Calculated properties

r2SCAN meta-GGA gives BaNiSn3 [I4mm, no. 107] an electronic density of states near the Fermi level (within about 0.2 eV) of 0.357 states/eV per atom. HSE06 hybrid DFT gives Ge3SiSn2 [P3m1, no. 156] an electronic density of states near the Fermi level (within about 0.2 eV) of 0.021 states/eV per atom. TM gives copper (Cu) [R-3m, no. 166] an electronic density of states near the Fermi level (within about 0.2 eV) of 0.301 states/eV per atom, a mean magnitude of the group velocity on the Fermi surface of 10.13 10⁵ m/s and an E − E_fcc of 4.98 meV/atom. DFT (PBEsol) predicts that GeTiZr [I4/mmm, no. 139] has an electronic density of states near the Fermi level (within about 0.2 eV) of 0.630 states/eV per atom, an arithmetic mean of the Voigt and Reuss shear moduli of 52.47 GPa, a VRH Young's modulus of 137.9 GPa, an elastic modulus C11 of 160.1 GPa, an elastic modulus C12 of 126.0 GPa and an elastic modulus C13 of 67.92 GPa. DFT (PBEsol) gives ordered In0.5Ga0.5P0.5Sb0.5 [P3m1, no. 156] (-1% (0001) biaxial strain) an electronic density of states near the Fermi level (within about 0.2 eV) of 0.195 states/eV per atom, a mean magnitude of the group velocity on the Fermi surface of 3.600 10⁵ m/s, a total energy per atom referenced to zero strain of 1.747 meV/atom and a direction-averaged in-plane stress σip (positive for tension) of -0.968 GPa. DFT-LDA gives Ti3IrGa5 [P-62m] an electronic density of states near the Fermi level (within about 0.2 eV) of 0.670 states/eV per atom. DFT (PBEsol) predicts that BInSb2 [P-4m2, no. 115] (+0.8% axial strain in the [001] direction) has an electronic density of states near the Fermi level (within about 0.2 eV) of 0.143 states/eV per atom, a Drude plasma energy ħω_p averaged over directions of 1.642 eV, an intraband plasma frequency ωp (E ∥ ab) of 1.655 eV, a Drude ħω_p (c-axis component) of 1.616 eV, a (ρλ)_avg over directions of 89.08 10⁻¹⁶ Ω m² and a ρ0λ within the basal plane of 85.83 10⁻¹⁶ Ω m². HSE06 hybrid DFT gives Pd2Tl3 [P-3m1, no. 164] an electronic density of states near the Fermi level (within about 0.2 eV) of 0.243 states/eV per atom, an arithmetic mean of the Voigt and Reuss shear moduli of 22.35 GPa, a VRH Young's modulus of 60.57 GPa, an elastic modulus C11 of 91.60 GPa, an elastic modulus C12 of 52.42 GPa and an elastic modulus C13 of 52.90 GPa. r2SCAN meta-GGA gives CoNiPd2 [C2/m, no. 12] an electronic density of states near the Fermi level (within about 0.2 eV) of 0.658 states/eV per atom, a mean magnitude of the group velocity on the Fermi surface of 3.635 10⁵ m/s, a spin polarization ratio near the Fermi energy of -60.35 % and a max. atomic spin moment ms of 2.130 μB. r2SCAN meta-GGA gives AlAsBSb [R3m, no. 160] (at 4 GPa) an electronic density of states near the Fermi level (within about 0.2 eV) of 0.275 states/eV per atom and a mean magnitude of the group velocity on the Fermi surface of 10.40 10⁵ m/s. r²SCAN+rVV10 gives As3Sc4Se [Cmmm, no. 65] (cell parameters taken from Sc4As3S) an electronic density of states near the Fermi level (within about 0.2 eV) of 0.225 states/eV per atom. AM05 predicts that Ca2S3Y [P-3m1, no. 164] has an electronic density of states near the Fermi level (within about 0.2 eV) of 0.214 states/eV per atom. DFT (PBEsol) gives Heusler MnCo2Sb [Fm-3m] an electronic density of states near the Fermi level (within about 0.2 eV) of 0.721 states/eV per atom, a mean magnitude of the group velocity on the Fermi surface of 2.735 10⁵ m/s, a spin polarization ratio near the Fermi energy of -39.82 % and a max. atomic spin moment ms of 3.442 μB. r2SCAN meta-GGA predicts that Ca2CoNPt [P4/mmm, no. 123] has an electronic density of states near the Fermi level (within about 0.2 eV) of 0.404 states/eV per atom, an arithmetic mean of the Voigt and Reuss shear moduli of 48.38 GPa, a VRH Young's modulus of 124.5 GPa, an elastic modulus C11 of 152.8 GPa, an elastic modulus C12 of 36.79 GPa and an elastic modulus C13 of 53.48 GPa. DFT-LDA gives CrB-type AlZr an electronic density of states near the Fermi level (within about 0.2 eV) of 0.796 states/eV per atom and a mean magnitude of the group velocity on the Fermi surface of 3.731 10⁵ m/s. r²SCAN+SOC predicts that Ag5Ti [P-62m, no. 189] has an electronic density of states near the Fermi level (within about 0.2 eV) of 0.760 states/eV per atom.